compound & space group & case & method & remark & result & measured \\
\hline
AuInO & P$\bar{4}$2m & pressurized to 6 GPa & PBE+D4 & - & electronic density of states near the Fermi level (within about 0.4 eV) 0.218 states/eV per atom & - \\
YbC6 & P63/mmc & - & PBE+D3(BJ) & - & electronic density of states near the Fermi level (within about 0.4 eV) 0.199 states/eV per atom & - \\
MoTe$_{4}$W & P2$_{1}$/m & - & PBE+D3(BJ) & - & electronic density of states near the Fermi level (within about 0.4 eV) 0.334 states/eV per atom & - \\
FeLi$_{2}$O$_{3}$ & C2/m & under biaxial strain of -2% in the (001) plane & DFT-PBEsol & - & electronic density of states near the Fermi level (within about 0.4 eV) 0.413 states/eV per atom; largest atomic spin magnetic moment 1.683 Bohr magnetons; strain energy 6.389 meV atom⁻¹; average in-plane stress (σ$_{xx}$ + σ$_{yy}$)/2 (tensile > 0) -6.355 GPa & - \\
AlO$_{3}$Ti & R3c & - & DFT-PBEsol & - & electronic density of states near the Fermi level (within about 0.4 eV) 0.497 states/eV per atom; spin polarization P close to the Fermi level 91.69 %; largest atomic spin magnetic moment 0.876 Bohr magnetons & - \\
Pb2SnNb3O9 & P-3m1 & +2% uniaxial strain along [11-20] & LAK & - & electronic density of states near the Fermi level (within about 0.4 eV) 0.349 states/eV per atom & - \\
MnFePtNi9 & P3m1 & - & DFT-PBE & - & electronic density of states near the Fermi level (within about 0.4 eV) 1.092 states/eV per atom; spin polarization P close to the Fermi level -37.99 %; largest atomic spin magnetic moment 3.247 Bohr magnetons & - \\
Sb$_{2}$W & C2/m & constrained to the NbSb$_{2}$ lattice & DFT-PBEsol & - & electronic density of states near the Fermi level (within about 0.4 eV) 0.506 states/eV per atom & - \\
δ-MoN & P6$_{3}$mc & [0001] axis strained uniaxially by +1.5% & DFT-PBE & - & electronic density of states near the Fermi level (within about 0.4 eV) 0.427 states/eV per atom & - \\
Ti7NiSi8 & Cm & +0.8% biaxial strain in the (100) plane & DFT-PBE & - & electronic density of states near the Fermi level (within about 0.4 eV) 0.541 states/eV per atom; strain energy 1.442 meV atom⁻¹; average in-plane stress (σ$_{xx}$ + σ$_{yy}$)/2 (tensile > 0) 1.970 GPa & - \\
C$_{6}$NbTa$_{4}$Ti & Cm & [010] axis strained uniaxially by -3% & DFT-PBE & - & electronic density of states near the Fermi level (within about 0.4 eV) 0.315 states/eV per atom; strain energy 16.42 meV atom⁻¹; uniaxial stress σ (positive in tension) -15.86 GPa & - \\
AgAl$_{3}$Cu & P3m1 & - & revPBE & - & electronic density of states near the Fermi level (within about 0.4 eV) 0.279 states/eV per atom & - \\
Mo$_{2}$S$_{2}$SeTe & P3m1 & - & PBE+D3(BJ) & - & electronic density of states near the Fermi level (within about 0.4 eV) 0.083 states/eV per atom & - \\
CoAg & P-6m2 & spins ferromagnetic & SCAN & - & electronic density of states near the Fermi level (within about 0.4 eV) 0.564 states/eV per atom; spin polarization P close to the Fermi level -53.32 %; largest atomic spin magnetic moment 2.029 Bohr magnetons & - \\
NbReS$_{8}$W$_{2}$ & Pmm2 & under biaxial strain of -2.4% in the (010) plane & r²SCAN+D3(BJ) & - & electronic density of states near the Fermi level (within about 0.4 eV) 0.361 states/eV per atom; average in-plane stress (σ$_{xx}$ + σ$_{yy}$)/2 (tensile > 0) -6.421 GPa & - \\
MoN$_{2}$W & P3m1 & under biaxial strain of -1% in the (10$\bar{1}$0) plane & DFT-PBE & - & electronic density of states near the Fermi level (within about 0.4 eV) 0.446 states/eV per atom; strain energy 4.912 meV atom⁻¹; average in-plane stress (σ$_{xx}$ + σ$_{yy}$)/2 (tensile > 0) -7.767 GPa & - \\
TaMo3S8 & Pmm2 & - & GFN1-xTB (tight binding) & doubtful: it relaxed to a cell whose proportions differ from the given one's by over 8% & electronic density of states near the Fermi level (within about 0.4 eV) 0.295 states/eV per atom & - \\
AuCu$_{3}$Sn$_{4}$ & Pmma & - & r²SCAN+rVV10 & - & electronic density of states near the Fermi level (within about 0.4 eV) 0.324 states/eV per atom & - \\
Mo$_{2}$NbReS$_{8}$ & P$\bar{6}$m2 & - & DFT (LDA) & - & electronic density of states near the Fermi level (within about 0.4 eV) 0.410 states/eV per atom; largest atomic spin magnetic moment 0.010 Bohr magnetons & - \\
HfS$_{5}$Se$_{5}$V$_{4}$ & P3m1 & pressurized to 2 GPa & PBE+D3(BJ) & - & electronic density of states near the Fermi level (within about 0.4 eV) 0.599 states/eV per atom; largest atomic spin magnetic moment 0.851 Bohr magnetons & - \\
WMoS2Te2 & Pm & -0.8% uniaxial strain along [010] & PBE+D3(BJ) & - & electronic density of states near the Fermi level (within about 0.4 eV) 0.323 states/eV per atom; strain energy 0.668 meV atom⁻¹; uniaxial stress σ (positive in tension) -0.979 GPa & - \\
Ge$_{3}$Nb$_{5}$ & I4/mcm & - & PW91 & - & electronic density of states near the Fermi level (within about 0.4 eV) 0.575 states/eV per atom & - \\
B2 MnPd & Pm$\bar{3}$m & - & PW91 & - & electronic density of states near the Fermi level (within about 0.4 eV) 0.594 states/eV per atom; largest atomic spin magnetic moment 3.844 Bohr magnetons & MnPd (CuAuI type, P4/mmm): ordered moment = 4.4 μB (for Mn, 298 K, neutron diffraction) \\
Co$_{3}$Ge$_{4}$Ni$_{4}$ & P3m1 & - & DFT (r2SCAN) & - & electronic density of states near the Fermi level (within about 0.4 eV) 0.808 states/eV per atom & - \\